Simulation summary

With r2SCAN+rVV10, we obtain for Ti6CuGa2 [P-62m] a density of states within about 0.2 eV of the Fermi level of 0.952 states/eV per atom. With r2SCAN, we obtain for Pd6In2SnSb [P-6m2] (lattice parameters set to Ni6In2SnSb values) a density of states within about 0.2 eV of the Fermi level of 0.340 states/eV per atom. With PBEsol, we obtain for Ta2Co2Ag [P4/mbm] a density of states within about 0.2 eV of the Fermi level of 0.795 states/eV per atom, a shear modulus (Hill average) of 81.17 GPa, a Young's modulus (Hill average) of 216.2 GPa, an elastic constant C11 of 287.6 GPa, an elastic constant C12 of 165.9 GPa and an elastic constant C13 of 176.0 GPa. With r2SCAN, we obtain for V4ZnC2As [P-6m2] (ε_[11-20] = +0.75%, uniaxial) a density of states within about 0.2 eV of the Fermi level of 0.519 states/eV per atom, an energy relative to the unstrained cell of 0.606 meV/atom and a uniaxial stress, positive in tension of 2.050 GPa. Calculations on TiMnTe4 [P-3m1] with vdW-DF-cx yield a density of states within about 0.2 eV of the Fermi level of 0.654 states/eV per atom, a spin polarisation near the Fermi level of -5.61 % and a largest spin moment on one atom of 2.963 μB. With rev-vdW-DF2, we obtain for HfNbSe2Te2 [C2/m] ((100) in-plane biaxial strain of +0.5%) a density of states within about 0.2 eV of the Fermi level of 0.502 states/eV per atom, an energy relative to the unstrained cell of 0.394 meV/atom and a mean in-plane stress, positive in tension of 0.549 GPa. Calculations on Zr3Au2In [P4/mmm] (+2% uniaxial strain along [001]) with MS2 yield a density of states within about 0.2 eV of the Fermi level of 0.863 states/eV per atom and a uniaxial stress, positive in tension of 1.771 GPa. Calculations on AsSb2Te4 [R-3m] with r2SCAN+SOC yield a density of states within about 0.2 eV of the Fermi level of 0.482 states/eV per atom. With rSCAN, we obtain for TaNi4Al3 [P4/mmm] a density of states within about 0.2 eV of the Fermi level of 0.624 states/eV per atom. With LDA, we obtain for WAg [Pm-3m] (at 9 gigapascals) a density of states within about 0.2 eV of the Fermi level of 1.173 states/eV per atom and a mean Fermi velocity of 3.931 10⁵ m/s. With HSE06, we obtain for D022 NbAl3 [I4/mmm] ((110) in-plane biaxial strain of +1%) a density of states within about 0.2 eV of the Fermi level of 0.120 states/eV per atom, an energy relative to the unstrained cell of 3.375 meV/atom and a mean in-plane stress, positive in tension of 3.364 GPa. Calculations on Au3CuInBi [P3m1] (on the lattice of Ni3CuInBi) with r2SCAN yield a density of states within about 0.2 eV of the Fermi level of 0.250 states/eV per atom.